{"compound": "aqueous [Si(C2H4NO2)(OH)5]²⁻ ion", "system": "octahedral, singlet, ligand bound by 1 amine N; ligand, in any protonation state: glycinate", "method": "B3LYP-D4/C-PCM with no outer waters", "d(Si–N_amine) [Å]": 2.154, "shortest Si–OH bond length [Å]": 1.765, "maximum Si–OH bond distance [Å]": 1.782}